We ran rev-vdW-DF2//r2SCAN+rVV10 on the reaction SiMe3Cl → SiMe3* + Cl* (SiMe3Cl = chlorotrimethylsilane) on bare ruthenium(0001) (1.01 nm² supercell) (remark: not checked against measurements) and found that its reaction energy (from the separated reactants to the adsorbed products, with the surface annealed) is -1.89 eV.